- methylated a-SiO<sub>2</sub> (SiOCH model) with 2.8 Si-CH<sub>3</sub> and 1.4 OH per nm², reaction O-H* + NiCp2 → O-Ni(C5H5)* + CpH (NiCp2 = bis(cyclopentadienyl)nickel) at a full inhibitor layer of (dimethylamino)trimethylsilane (bound by SiMe3(NMe2) + H* → SiC3H9* + C2H7N; 0.7 per nm²), surface cell area 1.45 nm², p = 10 Pa: transition-state theory on r2SCAN+rVV10 (remark: not checked against measurements; one patch of a glass that a learned potential made; the slab may have a lower form; with estimated vibrations) Arrhenius parameter E<sub>a</sub> for the rate constant from the adsorbed state at 250 °C 1.43 eV, log₁₀ of the Arrhenius prefactor for the surface reaction starting from the adsorbed state, in s⁻¹, at 250 °C 11.7, log10[k(250 °C)/s⁻¹] for the adsorbed precursor state reacting -2.1, log10 of the rate constant of the reverse reaction in s⁻¹ at 250 °C 6.6, k<sub>B</sub> T² d ln k<sub>des</sub>/dT for the gaseous product at 250 °C 0.59 eV, log10 of the pre-exponential factor for product desorption in s⁻¹ at 250 °C 16.8
- W (110), bare, reaction C11H26NSi* + H2O → C11H27NOSi + H* at a full inhibitor layer of (dimethylamino)dimethyl(octyl)silane (bound by SiMe2(nOct)(NMe2) → SiC11H26N* + CH3*; 1.3 per nm²), surface cell area 1.48 nm², p = 10 Pa: transition-state theory on r2SCAN+rVV10 (remark: this method missed its lab check on layers' densities and losses; crowded by its periodic images; the adsorbed and transition states count from slightly different forms of the surface; the reference surface relaxed to a lower form) Arrhenius parameter E<sub>a</sub> for the rate constant from the adsorbed state at 250 °C 1.24 eV, log₁₀ of the Arrhenius prefactor for the surface reaction starting from the adsorbed state, in s⁻¹, at 250 °C 12.4, log10[k(250 °C)/s⁻¹] for the adsorbed precursor state reacting 0.5
- bare TiN(100) surface, reaction [C3H4F3S]* + MoCl5 → Cl* + [C3H4F3S]MoCl4 at a full inhibitor layer of CF3C2H4SH (bound by CF3C2H4SH → C3H4SF3* + ½ H2; 5.6 per nm²), surface cell area 1.78 nm², p = 10 Pa: transition-state theory on optB88-vdW//r2SCAN+rVV10 (remark: not checked against measurements; from a constrained structure, not a true saddle; the top may be a constrained point on the way into the layer; with estimated vibrations) Arrhenius parameter E<sub>a</sub> for the rate constant from the adsorbed state at 400 °C 3.99 eV, log10[k(400 °C)/s⁻¹] for the adsorbed precursor state reacting -19.1, lg of the reactive collision probability at the surface at 400 °C -33.5
- a-HfO<sub>2</sub> slab with 6.7 surface OH per nm², reaction O-H* + Hf(NMe2)4 → O-Hf(NMe2)3* + HNMe2 (Hf(NMe2)4 = tetrakis(dimethylamido)hafnium) at a full inhibitor layer of HCOOH (bound by HCOOH + OH* → CHO2* + H2O; 6.7 per nm²), less one molecule per cell,, surface cell area 1.19 nm², p = 10 Pa: transition-state theory on HSE06-D3(BJ)//r2SCAN+rVV10 (remark: not checked against measurements; a lower path may exist; an unconfirmed saddle; one patch of a glass that a learned potential made; other bonds change too; the inhibitors move aside, over an unknown barrier; with estimated vibrations) Arrhenius parameter E<sub>a</sub> for the rate constant from the adsorbed state at 250 °C 0.28 eV, log10[k(250 °C)/s⁻¹] for the adsorbed precursor state reacting 10.4, log10 of the rate constant of the reverse reaction in s⁻¹ at 250 °C 11.8, lg of the reactive collision probability at the surface at 250 °C -2.1